First-principles data

crystal	system	functional	remark	energy relative to the wurtzite phase [meV per formula unit]
Sc-doped zinc-blende AlN (33.3% of cations replaced)	cell and ions relaxed to zero stress, single Al$_{32}$Sc$_{16}$N$_{48}$ SQS cell	HSE06 on r2SCAN+rVV10 geometries	not checked against measurements	47.6
rock-salt AlN doped with 4.17 at.% Er (cation basis)	cell and ions relaxed to zero stress, single Al$_{46}$Er$_2$N$_{48}$ SQS cell	DFT (PBEsol)	the same calculation in r2SCAN+rVV10 missed its lab check	231.7
(Hf, C)-codoped Al$_{0.75}$Sc$_{0.25}$N in the layered hexagonal structure (buckling fixed at zero, 8.33% cation and 8.33% anion substitution, respectively)	cell and ions relaxed to zero stress, single Al$_{32}$Sc$_{12}$Hf$_4$C$_4$N$_{44}$ SQS cell	r2SCAN+rVV10	not checked against measurements	97.5
Mg-doped zinc-blende ZnO (16.7% of cations replaced)	cell and ions relaxed to zero stress, single Zn$_{40}$Mg$_8$O$_{48}$ SQS cell	DFT (r2SCAN)	not checked against measurements	22.9
layered hexagonal GaN co-doped with 4.17 cat% Mg and 4.17 cat% Hf, held flat	cell and ions relaxed to zero stress, single Ga$_{44}$Mg$_2$Hf$_2$N$_{48}$ SQS cell	DFT (LDA)	not checked against measurements	411.2
AlN in the sodium chloride structure with Zn occupying 6.25% of the cation positions and 2.08% of the N positions left vacant to balance the charge	cell and ions relaxed to zero stress, single Al$_{45}$Zn$_3$N$_{47}$ SQS cell	HSE06 on r2SCAN+rVV10 geometries	the same calculation in r2SCAN+rVV10 missed its lab check	282.6
zinc blende Ga0.75Sc0.25N with Gd on 8.33% of the cation sites	stress-free, one quasi-random Ga32Sc12Gd4N48 cell	DFT (PBEsol)	not checked against measurements	61.8
zinc-blende AlN with charge-compensating vacancies on 2.08% of the cation sublattice and 2.08% of the N sublattice	Al$_{47}$N$_{47}$ cell at its equilibrium lattice parameters	DFT (r2SCAN)	not checked against measurements	63.4
nonpolar layered hexagonal Al$_{0.67}$Sc$_{0.33}$N in which the layers are held flat, beryllium substitutes for 6.25% of the cations and 2.08% of the nitrogen sites are left empty to compensate	cell and ions relaxed to zero stress, single Al$_{29}$Sc$_{16}$Be$_3$N$_{47}$ SQS cell	r2SCAN+rVV10	not checked against measurements	91.8
zinc blende Al0.75Sc0.25N with Ca on 18.8% of the cation sites and compensating vacancies on 6.25% of the N sites	stress-free, one quasi-random Al27Sc12Ca9N45 cell	r2SCAN+rVV10	not checked against measurements	102.3
(Ca, O)-codoped Al$_{0.67}$Sc$_{0.33}$N in the layered hexagonal structure (buckling fixed at zero, 2.08% cation and 2.08% anion substitution, respectively)	cell and ions relaxed to zero stress, single Al$_{31}$Sc$_{16}$CaN$_{47}$O SQS cell	DFT (LDA)	not checked against measurements	35.7
rock-salt GaN doped with 8.33 at.% Sc (cation basis)	cell and ions relaxed to zero stress, single Ga$_{44}$Sc$_4$N$_{48}$ SQS cell	r2SCAN+rVV10	this method missed its lab check	735.9
GaN, layered hexagonal, buckling suppressed by constraint, Sc dopant on 25% of cation sites	cell and ions relaxed to zero stress, single Ga$_{36}$Sc$_{12}$N$_{48}$ SQS cell	HSE06 on r2SCAN+rVV10 geometries	not checked against measurements	276.1
GaN, layered hexagonal, buckling suppressed by constraint, Nd dopant on 16.7% of cation sites	cell and ions relaxed to zero stress, single Ga$_{40}$Nd$_8$N$_{48}$ SQS cell	DFT (PBEsol)	not checked against measurements	364.9
Gd-doped zinc-blende Al$_{0.83}$Sc$_{0.17}$N (16.7% of cations replaced)	cell and ions relaxed to zero stress, single Al$_{32}$Sc$_8$Gd$_8$N$_{48}$ SQS cell	DFT (r2SCAN)	not checked against measurements	97.8
zinc blende AlN with In on 16.7% of the cation sites	stress-free, one quasi-random Al40In8N48 cell	DFT (LDA)	not checked against measurements	45.6